Calculated properties

monoclinic Co₆CuAu in P2/m, monoclinic was studied in EAM (force field), where its compression modulus equals 162 GPa.
Within r²SCAN+SOC, FeCo2Ga in Fm-3m (+1.6% biaxial strain in the (001) plane) is found to have a magnetization M of 1.30 μ_B/atom. Experiment gives unstrained FeCo2Ga (Fm-3m) a saturation moment per atom of 1.29 μB (at 4.2 or 5 K).